Computed values

With DFT (r2SCAN), we obtain for InYO2 (P63/mmc) (remark: without LO-TO splitting) a highest-frequency Γ mode without LO–TO splitting of 568 cm⁻¹. Calculations on AgCuZnGeSe4 (I-4) with DFT-PBEsol (remark: without LO-TO splitting) yield a highest-frequency Γ mode without LO–TO splitting of 245 cm⁻¹. Calculations on La₂NiPd (P4/mmm) with PET-OMat-S (machine-learned potential) (remark: without LO-TO splitting) yield a highest-frequency Γ mode without LO–TO splitting of 123 cm⁻¹. With DFT-PBEsol, we obtain for ordered Ge₀.₇₅Sn₀.₂₅Te (R3̄m) (remark: without LO-TO splitting) a highest-frequency Γ mode without LO–TO splitting of 158 cm⁻¹. Calculations on NaAgAl₂S₄ (I4̄) ((001) biaxial strain, ε = -1%) with CHGNet 0.3.0 (machine-learned potential) (remark: without LO-TO splitting) yield a highest-frequency Γ mode without LO–TO splitting of 357 cm⁻¹. Calculations on Mn2FeIn (F-43m) with DFT (r2SCAN) (remark: not the ground state; without LO-TO splitting) yield a highest-frequency Γ mode without LO–TO splitting of 212 cm⁻¹. With PET-OMAD-S (machine-learned potential), we obtain for In5NP3As (Imm2) (remark: without LO-TO splitting) a highest-frequency Γ mode without LO–TO splitting of 402 cm⁻¹. With DFT (r2SCAN), we obtain for ordered Cd₀.₂₅Hg₀.₇₅Te₀.₂₅Se₀.₇₅ (Cm) (remark: without LO-TO splitting) a highest-frequency Γ mode without LO–TO splitting of 178 cm⁻¹. With DFT (r2SCAN), we obtain for ordered MgS₀.₂Te₀.₈ (I4̄m2) (remark: without LO-TO splitting) a highest-frequency Γ mode without LO–TO splitting of 316 cm⁻¹. Calculations on Ba₂AsPS₆ (R3) with r²SCAN+D3(BJ) (remark: without LO-TO splitting) yield a highest-frequency Γ mode without LO–TO splitting of 618 cm⁻¹. With DFT-PBEsol, we obtain for BaCa₄Cd (P4/mmm) ((001) biaxial strain, ε = -1.5%) (remark: without LO-TO splitting) a highest-frequency Γ mode without LO–TO splitting of 169 cm⁻¹. Calculations on K2Mg3GeP4 (C222) with DFT (r2SCAN) (remark: without LO-TO splitting) yield a highest-frequency Γ mode without LO–TO splitting of 386 cm⁻¹.